Simulation summary

1. orthorhombic BiIrS (space group Pca2$_{1}$): PET-OMAD-S (machine-learned potential) formation energy -0.30 eV per atom
2. trigonal W$_{5}$Nb (space group P$\bar{3}$m1): HSE06 hybrid DFT elastic constant C33 488.0 GPa, elastic constant C44 162.4 GPa, Poisson's ratio (Hill average) 0.292, longitudinal speed of sound in a polycrystal 5.362 km/s, transverse speed of sound in a polycrystal 2.907 km/s, elastic Debye temperature 382.7 K
3. 15R-carborundum: Tersoff (force field) lowest optical phonon at the zone centre (negative if imaginary) 194.1 cm⁻¹
4. skutterudite cobalt triantimonide, at 1 GPa: HSE06 hybrid DFT computed band gap 0.69 eV; vs experiment: CoSb3 (skutterudite, Im-3) at ambient pressure: band gap 0.23 eV